Simulation summary

Crystal	Symmetry	Theory	Mean interband ε2 from 800 to 2500 nm
HfCuAs2	P4/nmm	r2SCAN meta-GGA	24
ScZr2P2	P4/mbm	r2SCAN meta-GGA	31
Sc2MgCSb	P4/mmm	r2SCAN meta-GGA	9.9
LaCu2GeP	P4/nmm	r2SCAN meta-GGA	20
SrBi2As2	R-3m	r2SCAN+rVV10	24
Ti2NbV2B6	Cmmm	r2SCAN meta-GGA	39
VMnNi2	P4/mmm	r2SCAN meta-GGA	30
Sc2CuGa3	Fmmm	r2SCAN meta-GGA	21
Pd5As	C2/m	r2SCAN meta-GGA	55
YZrPt	Pnma	r2SCAN meta-GGA	27
La3Pd7Ge2	I4/mmm	r2SCAN meta-GGA	22
BaPdAlSi2	I-4m2	r2SCAN meta-GGA	17
Nb2VCo9	P4/mmm	r2SCAN meta-GGA	35
Sc4BiPTe2	P2/m	r2SCAN meta-GGA	8.6
Y2Ni5Cu5	Pmmm	r2SCAN meta-GGA	52
Sc3IrGaAl2Ge2	Amm2	r2SCAN meta-GGA	13